Within r²SCAN, a substitutional sulfur impurity at the arsenic site neighboring a substitutional tellurium impurity at the arsenic site in zinc-blende GaAs (remark: the host may rearrange around S_As–Te_As(0)) is found to have an ε(2+/0) − E_v of 0.97 eV.